Computed values

According to r²SCAN, PtMgSc (Pnma) has a Sc 3d PDOS at E_F (states/eV/Sc atom) of 0.74 and a Pt 5d PDOS at E_F (states/eV/Pt atom) of 0.10.
At the r²SCAN level, Sn₈NiCa₄ (Pmm2) shows a Ca 3d PDOS at E_F (states/eV/Ca atom) of 0.39, a Ni 3d PDOS at E_F (states/eV/Ni atom) of 0.43, a Sn 5s PDOS at E_F (states/eV/Sn atom) of 0.064 and a Sn 5p PDOS at E_F (states/eV/Sn atom) of 0.45.
At the r²SCAN level, CuNi₃Mn (C2) shows a Mn 3d PDOS at E_F (states/eV/Mn atom) of 0.30, a Ni 3d PDOS at E_F (states/eV/Ni atom) of 1.01 and a Cu 3d PDOS at E_F (states/eV/Cu atom) of 0.15.
At the r²SCAN level, GaZnMo₄C₂ (P6̄m2) shows a Mo 4d PDOS at E_F (states/eV/Mo atom) of 0.79, a Zn 3d PDOS at E_F (states/eV/Zn atom) of 0.013, a Ga 4s PDOS at E_F (states/eV/Ga atom) of 0.065, a Ga 4p PDOS at E_F (states/eV/Ga atom) of 0.12 and a C 2p PDOS at E_F (states/eV/C atom) of 0.068.